First-principles data

[SOGGA] Ti4AgAu3Zn8 in I4/mmm (remark: doubtful: it includes the strain energy of another functional's geometry): enthalpy of mixing ΔH_mix from the P4/mmm end members TiAuZn2 and TiAgZn2 = 2.869 meV/atom
[r2SCAN] MgY2Rh in P4/mmm, Ca substituting for Mg, 1 in 8: N(E) within ~0.4 eV of EF = 0.722 states/eV per atom
[r2SCAN] Mn2Fe2Pt4Ni5 in Cm: ΔEf = -0.3 eV per atom
[HSE06+D3(BJ)] Ti2Sn2SSe7 in P3m1, neutral Sn vacancy (site 1 of 2), 36-atom cell (remark: doubtful: a missing or small moment may come from starting with too little spin, or none): theoretical E_LUMO − E_HOMO = 0.000 eV
[HSE06] RhRu5 in P-6m2, hexagonal: N(E) within ~0.2 eV of EF = 0.725 states/eV per atom
[r²SCAN+SOC] Cu2Sb2Se5, neutral vacancy on the Sb sublattice in a sheet, 36-atom supercell (remark: doubtful): vacuum work function = 5.6 eV
[HISS] Sc3Y3AsS5 in Cm, monoclinic: theoretical band-gap energy = 0.0 eV
[HSE06] Mg3Zn4S7 in Cm, neutral S vacancy (site 7 of 7), 42-atom cell, from the pure elements (remark: doubtful: it includes the strain energy of another functional's geometry): formation energy = 4.1 eV